{"compound": "Pt2CuAl", "space_group": "P4/mmm", "system": "In substituting for Al, 1 in 8", "method": "DFT-LDA", "DOS near EF (about ±0.4 eV) [states/eV per atom]": 0.212}
{"compound": "rhombohedral InGaO3", "space_group": "R3c, #161", "method": "SevenNet-l3i5+D3(BJ) (machine-learned potential)", "E_mix (ref. In2O3 and Ga2O3, both R-3c) [meV/atom]": 21.53}
{"compound": "rhombohedral GeSi9", "space_group": "R3m, #160", "system": "neutral silicon monovacancy (site 8 of 9), simulation box of 30 atoms", "method": "DFT (PBEsol)", "calculated electronic gap between occupied and empty levels [eV]": 0.000}
{"compound": "Sc2InN3", "space_group": "P-3m1", "system": "Cd substituting for In, 1 in 8", "method": "SCAN", "remark": "doubtful: it includes the strain energy of another functional's geometry", "substitution energy [eV]": 1.7}
{"compound": "monoclinic Al2Si2O7", "space_group": "C2/c, #15", "method": "PBE0@PBE", "calculated lowest direct bandgap [eV]": 7.960}
{"compound": "monoclinic Ti4MoN5", "space_group": "C2/m, #12", "system": "neutral titanium monovacancy (site 1 of 2), simulation box of 30 atoms", "method": "DFT (PBEsol)", "DOS near EF (about ±0.4 eV) [states/eV per atom]": 0.360}
{"compound": "tetragonal NaKCl2", "space_group": "P4/mmm, #123", "method": "DFT (PBEsol)", "elastic stiffness constant C44 [GPa]": 7.94, "Hill-averaged Poisson ratio": 0.271, "longitudinal wave velocity of the polycrystalline aggregate [km s⁻¹]": 4.257, "polycrystalline transverse sound velocity [km s⁻¹]": 2.387, "elastic Debye temperature θD [K]": 265.3}
{"compound": "HfTiO4", "space_group": "I41md", "system": "(110) surface, 4.7 Å film", "method": "HSEsol", "conduction band minimum below the vacuum level [eV]": 3.5}